Simulation summary

Crystal & Symmetry & System & Theory & Remark & Result & observed \\
\hline
In4 S2 Se1 Te1 & P3m1 & - & r²SCAN+rVV10 & - & calculated maximum bandgap in the neighbourhood of the Fermi energy 0.572 eV; calculated energy of the lowest unoccupied state relative to the highest occupied state 0.572 eV & - \\
rock-salt BaS & Fm-3m & (001) surface, 12.9 Å film & DFT (PBE) & - & avg. NN distance r$_{NN}$ 3.138 Å; vertical distance between the film's topmost and bottommost nuclei 9.525 Å; shortest interatomic distance 3.127 Å & - \\
RuCoNi intermetallic & P3m1, trigonal & - & MACE-MPA-0 (machine-learned potential) & - & elastic modulus C$_{44}$ 113.4 GPa; Poisson's ratio (Voigt–Reuss–Hill average) 0.269; aggregate compressional wave velocity V$_{P}$ 6.300 km/s; isotropic aggregate V$_{S}$ 3.541 km/s; elastic-constant Debye temperature T$_{D}$ 509.6 K & - \\
indium gallium oxide InGa$_{3}$O$_{6}$ & Cm, monoclinic & F at the O position (F$_\text{O}$) (site 6 of 6), sublattice concentration 1/18 & DFT (r2SCAN) & - & cell length a 12.58 Å; cell length b 3.163 Å; c-axis length 6.007 Å; average nearest-neighbor distance at the 3-coordinate dopant site 2.122 Å; relative variation of the volume per atom 2.136 % & - \\
diamond-cubic Ge(0 0 1) & Fd$\bar{3}$m, cubic & H-capped slab of thickness 4.3 Å & DFT (PBEsol) & - & film thickness t between the outermost non-hydrogen atom centers 2.757 Å; d$_{min}$ (non-H atoms only) 2.438 Å & - \\
Al(10$\bar{1}$1) & R$\bar{3}$m, rhombohedral & 5.8 Å thin film & WC & - & workfunction 4.20 eV & Al (Fm-3m): work function 4.1 eV (gate electrode metal) \\
ZnTe & F-43m & - & RPBE & - & calculated maximum bandgap in the neighbourhood of the Fermi energy 1.721 eV; calculated energy of the lowest unoccupied state relative to the highest occupied state 1.721 eV & band gap 2.26 eV (bulk) \\
Fe$_{2}$PBr & P4mm, tetragonal & two-dimensional (2D) nanosheet, 2 monolayers & DFT-LDA & - & total magnetic moment per atom 1.14 μB/atom & - \\
Sn$_{2}$S$_{3}$Se(1 1 0) & Imm2, orthorhombic & 10.5 Å thin film & PBE+D3(BJ) & doubtful: it includes the strain energy of another functional's geometry & E$_{surf}$ 0.49 J/m^2 & - \\
RuAl$_{2}$ intermetallic & I4/mmm, tetragonal & neutral antisite Al on the Ru sublattice (Al$_\text{Ru}$), biaxially strained by -0.5% in the (001) plane, cell of 27 atoms & DFT (PBEsol) & - & mean radial displacement of the defect's first coordination shell (positive outward) 0.024 Å; displacement d$_{max}$ of the most displaced host atom 0.052 Å & - \\
TiIrO4 & Cmmm & - & revPBE & - & electronic density of states near the Fermi level (within about 0.2 eV) 0.365 states/eV per atom & - \\
MgZnSnGeO6 & R3 & - & RPBE & - & calculated band gap 2.09 eV & - \\
Cd2Mg3ZnO6 & Cm & - & MACE-MPA-0 (machine-learned potential) & - & bulk modulus B 99 GPa & - \\
Sn2CdSeTe2 & P3m1 & As substituting for Se, 1 in 4 & DFT (PBE) & doubtful & electronic density of states near the Fermi level (within about 0.4 eV) 0.248 states/eV per atom & - \\
Heusler TiAlCo$_{2}$ & Fm$\bar{3}$m, cubic & - & DFT (PBE) & - & V/N 12.4 A^3/atom & - \\
gallium sulfide GaS & P6$_{3}$mc, hexagonal & two-dimensional (2D) nanosheet, 3 monolayers & PET-OMat-S+D3(BJ) (machine-learned potential) & - & cleavage energy 0.30 J/m^2 & - \\